Calculated properties

BaCuOS (Pmmm), ε_[001] = -0.75%, uniaxial
functional: HSE06
mean density of states in a window of roughly ±0.2 eV centred on E$_F$: 0.200 states/eV per atom
mean Fermi velocity ⟨v$_F$⟩: 7.345 10⁵ m/s
elastic strain energy: 0.185 meV atom⁻¹
uniaxial normal stress (compression negative): -0.360 GPa

Ge$_3$Sc (Cmcm)
functional: PBEsol
mean density of states in a window of roughly ±0.2 eV centred on E$_F$: 0.349 states/eV per atom

ScZrBi (P4/nmm)
functional: WC
formation enthalpy: -0.55 eV/atom

GaLiNiRh (F$\bar{4}$3m)
functional: RPA@r2SCAN
remark: doubtful: it includes the strain energy of another functional's geometry
formation enthalpy: -0.47 eV/atom